Calculated properties

[ωB97M-V//ωB97X-D3(BJ)] gaseous AsCl(hmds), name: (bis(trimethylsilyl)amido)chloroarsenic (remark: not checked against measurements): adiabatic ionization potential = 6.72 eV
[CCSD(T)//ωB97X-D3(BJ)] the gas-phase protolysis GaF3 + CH3CH2OH → Ga(CH3CH2O)F2 + HF: molar reaction enthalpy Δ_rH at T = 298 K = 9.4 kJ mol⁻¹
[HSE06 on r2SCAN geometries] amorphous In-Ga-Zn oxide (In:Ga:Zn = 1:3:2), O atom (bonded to 3 Ga; 2.72 Å from the defect) at an O vacancy holding two H (charge +2; as one H on metal and a hydroxyl; the missing O was bonded to 1 Ga and 3 Zn; nearest metals Zn at 1.8 Å, Zn at 1.9 Å, Ga at 2.2 Å, Zn at 2.9 Å and Ga at 3.3 Å) (remark: such values missed their lab check; a learned potential made the glass): ¹⁷O quadrupole coupling C_Q (eQV_zz/h) = 4.59 MHz
[r2SCAN] bulk ZnSe (F-43m) in which Br substitutes for 6.25% of the Se (N_Br = 1.4×10²¹ cm⁻³), periodic neutral impurities, r2SCAN lattice of the undoped host, spin-orbit coupling neglected (remark: the same calculation in HSE06 missed its lab check): increase in the optical gap ΔE_g,opt (undoped host, rigid bands, equal electron density) = 1.477 eV, m*_e,opt of the undoped host in the RBA at matched carrier density = 0.409 m₀, unscreened plasmon energy of the undoped host at matched electron density in the rigid-band approximation (RBA) = 2.15 eV
[r2SCAN+rVV10] NH2/NH-terminated a-Si3N4 (4.3 NH2 nm⁻², 4.3 NH nm⁻²), etch step (*N)2(*NH)SiF + HF(g) + HF(g) → (*N)2SiF2 + *NH2 + HF(g) (HF breaking the Si-N back bond (to *NH), with a second HF as the proton's relay), Si site, starting coordination 1 F (1.61 Å) + 3 N (1.70, 1.78, 1.82 Å), rupture of the 1.70 Å bond, lateral cell area 1.16 nm² (remark: not checked against measurements; one patch of a glass that a learned potential made; one site of one small amorphous model; other bonds change too; the surface is metastable, as it has a lower form): reaction energy ΔE at the most favourable site found (isolated reactants to isolated products) = 1.04 eV
[PBEsol on r2SCAN geometries] rearranged form of fluorinated β-Ga2O3(010), with terminal F and bridging F, recoil ejection of O from the surface, O atom 3.01 Å below the topmost atom, with 4 O-Ga bonds to the surface, recoil along the outward surface normal, 1.37 nm² cell, 0 K (remark: not checked against measurements): unrelaxed binding energy of O (cost of removal as a neutral atom, all atoms fixed) = 8.37 eV
[r2SCAN] ordered Hf0.5Zr0.5O2 (Pc), (Ga_Hf + Y_Zr) complex, ferroelectric orthorhombic phase with alternating (001) planes of Hf and Zr, q = 0: QTAIM charge of a single O atom 1.2 Å away from the defect centre = -1.35 e, QTAIM charge of a single O atom 1.5 Å away from the defect centre = -0.77 e, QTAIM charge of a single O atom 2.0 Å away from the defect centre = -0.71 e, mean QTAIM charge q(O) of 2 atoms 2.7 Å from the centre of the defect = -1.33 e, QTAIM charge of a single O atom 2.8 Å away from the defect centre = -1.33 e, QTAIM charge of a single O atom 3.0 Å away from the defect centre = -1.36 e
[r2SCAN+rVV10] rutile TiO2 with 2 Y for Ti and 1 W for Ti in 16 formula units, lowest arrangement found, stress-free, space group P1 (remark: not checked against measurements; the rutile cell can't hold a distortion that may lower it): computed band gap = 2.31 eV
[G0W0@ωB97X-D3(BJ)//ωB97X-D3(BJ)] gaseous Hnacnac, name: N,N'-dimethyl-2,4-pentanediimine (enamine) (remark: not checked against measurements): ionisation energy of occupied level 24, counted from the highest, degenerate levels grouped = 28.7 eV
[r2SCAN+rVV10//rev-vdW-DF2] the reaction CH3OH* → CH3O* + H* on Ru(0001) precovered with 1.3 hfac per nm², 1.59 nm² cell, hfac: hexafluoroacetylacetonate (remark: not checked against measurements): Δ_rE for separately adsorbed species = -0.48 eV
[r2SCAN+rVV10] Si(100)-(2×1), with one F on each dimer atom, C atom (in C6H18N3Ti; bonded to 3 H and N; one of 6 alike) of reacted Ti(NMe2)4 (split into C6H18FN3Ti (with F from the slab, with no bond to the surface) and C2H6N (on Si)), coverage 0.85 per nm² (remark: other products may be lower): distance from C to its nearest bonded H neighbour = 1.09 angstrom, maximum C–H bond length = 1.10 angstrom, C-N bond distance = 1.44 angstrom, height z (z = 0 at the top heavy atom of the adsorbate-free surface) = 3.2 angstrom
[PBEsol ΔSCF on r2SCAN+rVV10 geometries] hydroxylated monoclinic HfO2(001), with 7.6 bridging OH per nm², N atom (bonded to H and 2 C, and to Hf of the surface) of intact adsorbed HNMe2, coverage 0.95 per nm² (remark: not checked against measurements): N 1s core-electron binding-energy shift relative to N with H and 2 C neighbours in gas-phase HNMe2 = -0.01 eV
[HSE06//r2SCAN+rVV10] rearranged surface-fluorinated wz-ZnO(10-10) slab bearing F, with HF adsorbed at an areal density of 1.5 nm⁻², removal of one surface atom as H2O(g), 1.34 nm² surface cell (remark: not checked against measurements; a rebuilt layer, which a real surface needn't reach; an upper bound): lowest-energy removal cost among the sites examined, any ligands taken off the surface = 1.59 eV
[r2SCAN ΔSCF on r2SCAN+rVV10 geometries] amorphous Ta2O5 with 4.7 OH per nm², C atom (in C3H7AlO; bonded to 3 H and C; 1.6 Å above the adsorbate-free surface's top heavy atom) of the adsorbed product of the step O-H* + O-AlMe(OiPr)* → (O)2Al(OiPr)* + CH4 (earlier: AlMe2(OiPr) monomer binds at O-H and loses Me as CH4), coverage 0.79 per nm² (remark: not checked against measurements; one small patch, and a learned potential made the glass; the surface is metastable, as it has a lower form; the product may have lower forms): C 1s XPS chemical shift vs. C bonded to 3 H and one C in gaseous Me2Al(OiPr) = -0.57 eV, initial-state part of the C 1s shift (relative to C bonded to 3 H and C in gaseous AlMe2(OiPr)) = 0.29 eV, final-state relaxation contribution to the C 1s core-level shift, referenced to C bonded to 3 H and C in the free AlMe2(OiPr) molecule = -0.86 eV
[RPBE-D3(0) on r2SCAN+rVV10 geometries] one N atom on free-standing monolayer h-BN with a six-atom pore (one ring) whose 6 edge atoms are each terminated by one H (remark: r2SCAN+rVV10 missed the one such barrier measured; the atom probably desorbs more easily than it passes; assumes that the spin changes freely; changing places with one of the sheet's atoms may be far easier; partly strain, at r2SCAN+rVV10's lattice constant): activation barrier for migration from the landing site through the 2D layer = 1.27 eV
[ωB97X-D3(BJ)] the gas-phase oxidative addition Cu(acac) + H2O → CuH(acac)(OH), acac: acetylacetonate: Hirshfeld stockholder charge of the first reactant's copper atom = 0.41 e, reacting O-H bond distance in reactant 2 = 0.96 angstrom, MBO of the reacting O–H bond in reactant 2 = 1.00, Hirshfeld charge on O in the second reactant = -0.33 e